Calculated properties

RPBE on rescaled rev-vdW-DF2 geometries predicts that O substituting for one Si atom at a depth of 5.1 Å in Si-terminated PtSi(011) (b < a < c setting, O relaxes off-site) (remark: the same calculation in rev-vdW-DF2 missed its lab check on pure metals) has a substitution energy ΔE_sub (O reservoir: H2O gas minus H2, Si reservoir: solid Si) of 3.12 eV.
r2SCAN+rVV10 on rescaled rev-vdW-DF2 geometries gives Ti substituting for one Si atom at a depth of 0.4 Å in Si-terminated NbSi2(10-12) (remark: the same calculation in rev-vdW-DF2 missed its lab check on pure metals) a substitution energy of Ti for Si relative to bulk Ti and bulk Si of 1.00 eV and an energy change on moving the impurity to this site from an equivalent site 4.1 Å below the surface of 0.04 eV.